First-principles data

HSE06 at r2SCAN's lattice gives the F_O-N_O associate in monoclinic indium gallium zinc oxide (InGaZnO4) [P2/m] (ordered rows of Ga and Zn, defect charge 0, C1 point symmetry) an average distance between the defect N atom and 2 neighboring Ga atoms of 1.881 angstrom and a F–Ga bond length at the defect of 1.920 angstrom.